compound  symmetry  system  method  work function [eV]
Zn3Cu2Au4(010) slab  C2/m, No. 12  3.8 Å thick film  HISS  4.5
Mo4C3(11-20) slab  R3m, No. 160  4.5 Å thick film  r2SCAN meta-GGA  4.2
Ni2InSn2  Pmmn  (100) surface, 4.4 Å film  r2SCAN+rVV10  4.5
Pd2PtTe6(11-20) slab  R-3, No. 148  10.5 Å thick film  HSE06 hybrid DFT  5.1
Co5NiAl6  P2/m  (100) surface, 6.0 Å film  r2SCAN meta-GGA  4.9
La6Te3SeS2(010) slab  C2/m, No. 12  6.4 Å thick film  r2SCAN meta-GGA  2.4
B2 HfRu  Pm-3m  (110) surface, 9.1 Å film  r2SCAN meta-GGA  4.5
Ti3In  Pmmn  (001) surface, 10.5 Å film  MS-PBEl  4.0
Al2GaRu3(010) slab  Cmmm, No. 65  19.0 Å thick film  DFT-LDA  5.0
W5V3(110) slab  P4/mmm, No. 123  10.9 Å thick film  GAM  4.7
LaPd4Sn6  I-42m  (001) surface, 5.0 Å film  HSE06 hybrid DFT  4.3
Pt2Ti(010) slab  Immm, No. 71  11.3 Å thick film  DFT-LDA  4.4